Simulation summary

1. Nd2HgO4 [C2/m]: r²SCAN root-mean-square displacement of neodymium atoms along a at 298 K 0.070 Å, rms displacement u_rms of Nd along [010] at T = 298 K 0.067 Å, Nd c-axis RMS displacement at 298 K 0.070 Å, root-mean-square displacement of mercury atoms along a at 298 K 0.077 Å, rms displacement u_rms of Hg along [010] at T = 298 K 0.108 Å, Hg c-axis RMS displacement at 298 K 0.077 Å
2. AgAlSiSe4 [No. 82]: r2SCAN+rVV10 Se c-axis RMS displacement at 298 K 0.112 Å, root mean square atomic displacement (Se, ⊥ c, 298 K) 0.107 Å
3. BaCaV2O7 [Pnma]: r²SCAN root-mean-square displacement of vanadium atoms along a at 298 K 0.095 Å, rms displacement u_rms of V along [010] at T = 298 K 0.095 Å, V c-axis RMS displacement at 298 K 0.106 Å, root-mean-square displacement of oxygen atoms along a at 298 K 0.124 Å, rms displacement u_rms of O along [010] at T = 298 K 0.135 Å, O c-axis RMS displacement at 298 K 0.142 Å
4. Ba2ZnSc(BO3)3 [No. 2]: r²SCAN root-mean-square displacement of barium atoms along a at 298 K 0.084 Å, rms displacement u_rms of Ba along [010] at T = 298 K 0.094 Å, Ba c-axis RMS displacement at 298 K 0.092 Å, root-mean-square displacement of zinc atoms along a at 298 K 0.101 Å, rms displacement u_rms of Zn along [010] at T = 298 K 0.103 Å, Zn c-axis RMS displacement at 298 K 0.085 Å
5. CsMnCl3·2H2O [No. 54]: r2SCAN+U root-mean-square displacement of chlorine atoms along a at 298 K 0.137 Å, rms displacement u_rms of Cl along [010] at T = 298 K 0.172 Å, Cl c-axis RMS displacement at 298 K 0.148 Å
6. NaCuSe [No. 129]: r²SCAN Na c-axis RMS displacement at 298 K 0.147 Å, root mean square atomic displacement (Na, ⊥ c, 298 K) 0.132 Å, Cu c-axis RMS displacement at 298 K 0.134 Å, root mean square atomic displacement (Cu, ⊥ c, 298 K) 0.212 Å, Se c-axis RMS displacement at 298 K 0.139 Å, root mean square atomic displacement (Se, ⊥ c, 298 K) 0.108 Å
7. BaRh(BO3)2 [R-3]: r²SCAN Ba c-axis RMS displacement at 298 K 0.085 Å, root mean square atomic displacement (Ba, ⊥ c, 298 K) 0.097 Å, Rh c-axis RMS displacement at 298 K 0.079 Å, root mean square atomic displacement (Rh, ⊥ c, 298 K) 0.056 Å, B c-axis RMS displacement at 298 K 0.088 Å, root mean square atomic displacement (B, ⊥ c, 298 K) 0.072 Å
8. t-ZrO2: r²SCAN Zr c-axis RMS displacement at 298 K 0.064 Å, root mean square atomic displacement (Zr, ⊥ c, 298 K) 0.066 Å, O c-axis RMS displacement at 298 K 0.072 Å, root mean square atomic displacement (O, ⊥ c, 298 K) 0.085 Å
9. LaAgTe2 [No. 14]: r2SCAN+rVV10 root-mean-square displacement of tellurium atoms along a at 298 K 0.113 Å, rms displacement u_rms of Te along [010] at T = 298 K 0.102 Å, Te c-axis RMS displacement at 298 K 0.103 Å
10. LiGeBO4 [No. 82]: r²SCAN O c-axis RMS displacement at 298 K 0.084 Å, root mean square atomic displacement (O, ⊥ c, 298 K) 0.074 Å
11. CaNi2Fe(PO4)3 [Imma]: r2SCAN+U root-mean-square displacement of calcium atoms along a at 298 K 0.126 Å, rms displacement u_rms of Ca along [010] at T = 298 K 0.116 Å, Ca c-axis RMS displacement at 298 K 0.085 Å, root-mean-square displacement of nickel atoms along a at 298 K 0.070 Å, rms displacement u_rms of Ni along [010] at T = 298 K 0.064 Å, Ni c-axis RMS displacement at 298 K 0.074 Å
12. FeSc(AsO4)2 [No. 119]: r2SCAN+U O c-axis RMS displacement at 298 K 0.079 Å, root mean square atomic displacement (O, ⊥ c, 298 K) 0.095 Å
13. Na2CdCl4 [No. 55]: r²SCAN root-mean-square displacement of sodium atoms along a at 298 K 0.155 Å, rms displacement u_rms of Na along [010] at T = 298 K 0.211 Å, Na c-axis RMS displacement at 298 K 0.150 Å, root-mean-square displacement of cadmium atoms along a at 298 K 0.140 Å, rms displacement u_rms of Cd along [010] at T = 298 K 0.130 Å, Cd c-axis RMS displacement at 298 K 0.123 Å
14. CaAl2O4 [No. 11]: r²SCAN root-mean-square displacement of oxygen atoms along a at 298 K 0.060 Å, rms displacement u_rms of O along [010] at T = 298 K 0.066 Å, O c-axis RMS displacement at 298 K 0.063 Å
15. MgNiCoF6 [P-31c]: r2SCAN+U F c-axis RMS displacement at 298 K 0.094 Å, root mean square atomic displacement (F, ⊥ c, 298 K) 0.089 Å
16. FrK2Au3Bi2 [No. 166]: r2SCAN+rVV10 Bi c-axis RMS displacement at 298 K 0.128 Å, root mean square atomic displacement (Bi, ⊥ c, 298 K) 0.155 Å
17. LiGdCl4 [I41/a]: r²SCAN Li c-axis RMS displacement at 298 K 0.183 Å, root mean square atomic displacement (Li, ⊥ c, 298 K) 0.139 Å, Gd c-axis RMS displacement at 298 K 0.101 Å, root mean square atomic displacement (Gd, ⊥ c, 298 K) 0.112 Å, Cl c-axis RMS displacement at 298 K 0.130 Å, root mean square atomic displacement (Cl, ⊥ c, 298 K) 0.138 Å
18. Nb4V2Si5 [No. 72]: r²SCAN root-mean-square displacement of silicon atoms along a at 298 K 0.061 Å, rms displacement u_rms of Si along [010] at T = 298 K 0.061 Å, Si c-axis RMS displacement at 298 K 0.072 Å
19. CsAlF4 [No. 189]: r²SCAN Cs c-axis RMS displacement at 298 K 0.107 Å, root mean square atomic displacement (Cs, ⊥ c, 298 K) 0.154 Å, Al c-axis RMS displacement at 298 K 0.075 Å, root mean square atomic displacement (Al, ⊥ c, 298 K) 0.085 Å, F c-axis RMS displacement at 298 K 0.120 Å, root mean square atomic displacement (F, ⊥ c, 298 K) 0.116 Å
20. Ca2Cu3O5 [No. 65]: r²SCAN root-mean-square displacement of oxygen atoms along a at 298 K 0.077 Å, rms displacement u_rms of O along [010] at T = 298 K 0.074 Å, O c-axis RMS displacement at 298 K 0.118 Å
21. SrNiCoF6 [No. 163]: r2SCAN+U F c-axis RMS displacement at 298 K 0.136 Å, root mean square atomic displacement (F, ⊥ c, 298 K) 0.121 Å
22. Mg2Rh5GaB2 [No. 127]: r²SCAN Mg c-axis RMS displacement at 298 K 0.074 Å, root mean square atomic displacement (Mg, ⊥ c, 298 K) 0.089 Å, Rh c-axis RMS displacement at 298 K 0.062 Å, root mean square atomic displacement (Rh, ⊥ c, 298 K) 0.062 Å, Ga c-axis RMS displacement at 298 K 0.063 Å, root mean square atomic displacement (Ga, ⊥ c, 298 K) 0.065 Å
23. Ba2MnHfSe5 [No. 36]: r2SCAN+rVV10 root-mean-square displacement of barium atoms along a at 298 K 0.094 Å, rms displacement u_rms of Ba along [010] at T = 298 K 0.117 Å, Ba c-axis RMS displacement at 298 K 0.124 Å, root-mean-square displacement of manganese atoms along a at 298 K 0.116 Å, rms displacement u_rms of Mn along [010] at T = 298 K 0.130 Å, Mn c-axis RMS displacement at 298 K 0.122 Å
24. Rb2K2HgSb2 [No. 166]: r2SCAN+rVV10 Sb c-axis RMS displacement at 298 K 0.148 Å, root mean square atomic displacement (Sb, ⊥ c, 298 K) 0.176 Å